r²SCAN run on magnesium orthosilicate (Mg2SiO4) (P-3m1), In_Si, 12.5% In substitution finished: net spin magnetisation per cell = 1 μ_B, largest on-site spin moment = 0.277 μ_B
HSE12 run on Ta2Mn (I4/mmm), neutral Mn vacancy, 27-atom cell finished: mean density of states in a window of roughly ±0.4 eV centred on E_F = 0.316 states/eV per atom
GGA-PBEsol run on Mg3Ba2Si4 (P-1), As_Si (site 2 of 4), sublattice concentration 1/16 (remark: doubtful: this method may have relaxed the cell to another structure than the given one) finished: mean density of states in a window of roughly ±0.4 eV centred on E_F = 0.303 states/eV per atom
HSE03 run on (110)-oriented In5AgMg4 surface (P4/mmm), thickness t = 4.5 Å finished: calculated bandgap energy = 0.00 eV